compound & space group & theory & net magnetic moment μ [μ_B/atom] & measured \\
\hline
SrAgF4 & I4/mcm & DFT-r2SCAN & 0.00 & - \\
MgIrO$_4$ (magnesium iridium oxide) & P2$_1$/c & DFT-r2SCAN & 0.00 & - \\
CoFeCrO$_4$ (cobalt iron chromium oxide) & Imma & r2SCAN+U & 0.14 & CoFeCrO4 (spinel, Fd-3m): saturation moment per atom 0.143 μB (4 K) \\
Ca$_3$FeN$_3$ (calcium iron nitride) & P6$_3$/m & DFT-r2SCAN & 0.00 & - \\
Ba$_2$SrRuO$_6$ (barium strontium ruthenium oxide) & I4/m & DFT-r2SCAN & 0.20 & - \\
Fe$_3$C (iron carbide) & P6$_3$22 & DFT-r2SCAN & 1.75 & Fe3C (cementite, Pnma): saturation moment per atom 1.2 μB (291 K, average per Fe atom at 18 C) \\
Sr$_3$Fe$_2$SnO$_9$ (strontium iron tin oxide) & P$\bar{3}$m1 & r2SCAN+U & 0.53 & - \\
NaMnVO$_4$ (sodium manganese vanadium oxide) & Pnma & r2SCAN+U & 0.00 & - \\
Bi$_3$Ru$_3$O$_{11}$ (bismuth ruthenium oxide) & Pn$\bar{3}$ & DFT-r2SCAN & 0.04 & - \\
Sr$_2$RhRuO$_6$ (strontium rhodium ruthenium oxide) & R$\bar{3}$ & DFT-r2SCAN & 0.30 & - \\
InMo$_4$O$_6$ (indium molybdenum oxide) & P4/mbm & DFT-r2SCAN & 0.00 & - \\
YCrWO$_6$ (yttrium chromium tungsten oxide) & Pna2$_1$ & r2SCAN+U & 0.00 & - \\
TaMoO5 & C2/c & r2SCAN+U & 0.14 & - \\
BaMoF5 & C2/c & r2SCAN+U & 0.00 & - \\
BaGdO$_3$ (barium gadolinium oxide) & R$\bar{3}$c & DFT-r2SCAN & 1.20 & - \\
Sc$_7$P$_3$ (scandium phosphide) & P6$_3$mc & DFT-r2SCAN & 0.11 & - \\